First-principles data

## initially bare m-ZrO$_{2}$($\bar{1}$11) at an oxygen replacement density of 6.8 nm⁻², with 2 Br taking the place of each O, removal of one surface atom as ZrBr4(g), surface area of 1.33 nm² per cell
RPBE//r2SCAN+rVV10 results
remark: not checked against measurements; a rebuilt layer, which a real surface needn't reach; an upper bound
E$_{removal}$ (easiest site found, any ligands from the surface): -1.09 eV

## reconstructed (101) surface of α-cristobalite SiO$_{2}$ with NH$_{2}$, with 3.7 HF per nm² adsorbed, removal of one surface atom as SiF4(g), surface area of 1.63 nm² per cell
RPBE//r2SCAN+rVV10 results
remark: not checked against measurements; an upper bound; the surface is metastable, as it has a lower form
E$_{removal}$ (easiest site found, any ligands from the surface): 8.82 eV

## rearranged form of bare β-Si3N4(0001), after adsorbing 12.0 H per nm², removal of one surface atom as NH3(g), 1.50 nm² cell
HSE06//r2SCAN+rVV10 results
remark: not checked against measurements; a rebuilt layer, which a real surface needn't reach; an upper bound
E$_{removal}$ (easiest site found, any ligands from the surface): 5.10 eV

## clean (2×2) adatom-reconstructed Si(111) surface, with rest atoms, after uptake of 2.6 I atoms/nm², removal of one surface atom as SiI(g), surface area of 1.53 nm² per cell
r2SCAN+rVV10 results
remark: not checked against measurements; a rebuilt layer, which a real surface needn't reach; an upper bound
E$_{removal}$ (easiest site found, any ligands from the surface): 4.68 eV

## reconstructed hydroxylated tetragonal SrTiO$_{3}$(001), SrO-terminated, with OH bridging two Sr and lattice OH, after replacing 5.0 OH per nm² by F, removal of one surface atom as SrF2(g), surface area of 1.21 nm² per cell
HSE06//r2SCAN+rVV10 results
remark: not checked against measurements; an upper bound
E$_{removal}$ (easiest site found, any ligands from the surface): 3.51 eV

## amorphous Si2N2O with 1.7 NH2, 3.4 OH and 3.4 NH per nm², after adsorbing 3.4 HCl per nm², removal of one surface atom as H2O(g), 1.18 nm² cell
r2SCAN+rVV10 results
remark: not checked against measurements; a rebuilt layer, which a real surface needn't reach; an upper bound; one patch of a glass that a learned potential made; the starting surface has a lower form
E$_{removal}$ (easiest site found, any ligands from the surface): 1.43 eV

## initially unpassivated ruthenium (10$\bar{1}$0) surface with fluorine adsorbed to an areal density of 13.1 atoms/nm², removal of one surface atom as RuF5(g), surface area of 0.92 nm² per cell
RPBE//r2SCAN+rVV10 results
remark: not checked against measurements; an upper bound; its electronic state is in doubt; r2SCAN+rVV10's magnetism here may be an artefact
E$_{removal}$ (easiest site found, any ligands from the surface): 2.96 eV

## initially bare α-Al2O3(1-102), after adsorbing 8.2 HBr per nm², removal of one surface atom as AlBr3(g), 1.22 nm² cell
rev-vdW-DF2//r2SCAN+rVV10 results
remark: not checked against measurements; a rebuilt layer, which a real surface needn't reach; an upper bound
E$_{removal}$ (easiest site found, any ligands from the surface): 1.45 eV

## initially unpassivated rhodium (100) surface with sulfur adsorbed to an areal density of 7.0 atoms/nm², removal of one surface atom as Rh(g), surface area of 1.15 nm² per cell
r2SCAN+rVV10 results
remark: not checked against measurements; an upper bound; its electronic state is in doubt; r2SCAN+rVV10's magnetism here may be an artefact
E$_{removal}$ (easiest site found, any ligands from the surface): 7.25 eV

## initially bare m-WO$_{3}$(001) at an oxygen replacement density of 1.8 nm⁻², with 2 Br taking the place of each O, removal of one surface atom as WO2Br2(g), surface area of 1.08 nm² per cell
RPBE//r2SCAN+rVV10 results
remark: not checked against measurements; an upper bound
E$_{removal}$ (easiest site found, any ligands from the surface): 0.44 eV

## initially unpassivated cobalt (0001) surface with chlorine adsorbed to an areal density of 6.3 atoms/nm², removal of one surface atom as Co(g), surface area of 0.63 nm² per cell
rev-vdW-DF2//r2SCAN+rVV10 results
remark: not checked against measurements; an upper bound
E$_{removal}$ (easiest site found, any ligands from the surface): 6.18 eV

## initially bare 4H-SiC(11-20), after adsorbing 3.7 O per nm², removal of one surface atom as Si(g), 1.07 nm² cell
HSE06//r2SCAN+rVV10 results
remark: not checked against measurements; a lower structure may exist; a rebuilt layer, which a real surface needn't reach; an upper bound
E$_{removal}$ (easiest site found, any ligands from the surface): 8.25 eV

## clean ZrN(100) surface after uptake of 9.5 I atoms/nm², removal of one surface atom as ZrI4(g), surface area of 0.84 nm² per cell
RPBE//r2SCAN+rVV10 results
remark: not checked against measurements; an upper bound
E$_{removal}$ (easiest site found, any ligands from the surface): -4.23 eV

## initially bare CoSi2(111), ending in a Si-Co-Si trilayer, after adsorbing 12.8 O per nm², removal of one surface atom as CoO(g), 1.10 nm² cell
rev-vdW-DF2//r2SCAN+rVV10 results
remark: not checked against measurements; a rebuilt layer, which a real surface needn't reach; an upper bound
E$_{removal}$ (easiest site found, any ligands from the surface): 9.26 eV

## initially unpassivated silver (111) surface with hydrogen adsorbed to an areal density of 13.9 atoms/nm², removal of one surface atom as Ag(g), surface area of 0.86 nm² per cell
r2SCAN+rVV10 results
remark: not checked against measurements; an upper bound
E$_{removal}$ (easiest site found, any ligands from the surface): 3.57 eV

## initially bare Pd(111), after adsorbing 5.1 Br per nm², removal of one surface atom as PdBr2(g), 0.79 nm² cell
r2SCAN+rVV10 results
remark: not checked against measurements; an upper bound; its electronic state is in doubt; r2SCAN+rVV10's magnetism here may be an artefact
E$_{removal}$ (easiest site found, any ligands from the surface): 6.23 eV

## (2×1) Ge(100) with H on every dimer atom, one each, after 6.3 nm⁻² of the H is displaced by Cl, removal of one surface atom as GeCl4(g), surface area of 1.28 nm² per cell
r2SCAN+rVV10 results
remark: not checked against measurements; an upper bound
E$_{removal}$ (easiest site found, any ligands from the surface): 4.59 eV

## initially bare Ta(110), after adsorbing 6.5 Cl per nm², removal of one surface atom as Ta(g), 0.92 nm² cell
r2SCAN+rVV10 results
remark: not checked against measurements; an upper bound
E$_{removal}$ (easiest site found, any ligands from the surface): 9.42 eV

## fluorinated MgO(111), with 13.1 bridging F per nm², after adsorbing 2.2 HF per nm², removal of one surface atom as MgF2(g), 0.92 nm² cell
rev-vdW-DF2//r2SCAN+rVV10 results
remark: not checked against measurements; an upper bound
E$_{removal}$ (easiest site found, any ligands from the surface): 4.37 eV

## clean InP(110) surface after uptake of 16.3 O atoms/nm², removal of one surface atom as InO(g), surface area of 1.47 nm² per cell
RPBE//r2SCAN+rVV10 results
remark: not checked against measurements; a rebuilt layer, which a real surface needn't reach; an upper bound
E$_{removal}$ (easiest site found, any ligands from the surface): 6.30 eV

## GaN(10-10), with one OH on each top Ga and one H on each top N, after replacing 6.1 OH per nm² by Br, removal of one surface atom as GaBr3(g), 0.99 nm² cell
rev-vdW-DF2//r2SCAN+rVV10 results
remark: not checked against measurements; an upper bound
E$_{removal}$ (easiest site found, any ligands from the surface): 4.37 eV

## clean RuAl(110) surface after uptake of 12.0 Cl atoms/nm², removal of one surface atom as Ru(g), surface area of 1.00 nm² per cell
RPBE//r2SCAN+rVV10 results
remark: not checked against measurements; a rebuilt layer, which a real surface needn't reach; an upper bound; r2SCAN+rVV10's magnetism here may be an artefact
E$_{removal}$ (easiest site found, any ligands from the surface): 6.85 eV

## initially unpassivated iridium (100) surface with bromine adsorbed to an areal density of 3.4 atoms/nm², removal of one surface atom as IrBr3(g), surface area of 1.18 nm² per cell
r2SCAN+rVV10 results
remark: not checked against measurements; an upper bound
E$_{removal}$ (easiest site found, any ligands from the surface): 8.65 eV

## initially bare cubic TaN(100), after adsorbing 20.8 H per nm², removal of one surface atom as NH3(g), 0.77 nm² cell
RPBE//r2SCAN+rVV10 results
remark: not checked against measurements; a rebuilt layer, which a real surface needn't reach; an upper bound; r2SCAN+rVV10's magnetism here may be an artefact; the slab may be too thin; the starting surface has a lower form
E$_{removal}$ (easiest site found, any ligands from the surface): 3.57 eV